{"compound": "InGaZnO₄ quenched into the amorphous state at 270 K ps⁻¹", "system": "O atom (neighbours Zn at 2.07 Å (which has 4 O), In at 2.12 Å (6 O), In at 2.15 Å (6 O), In at 2.17 Å (5 O)), defect-free, melt-quenched sample 5", "method": "DFT-r2SCAN", "remark": "not checked against measurements; a learned potential made the glass", "initial-state O 1s core-level binding energy shift relative to the O average in the defect-free film [eV]": 0.18}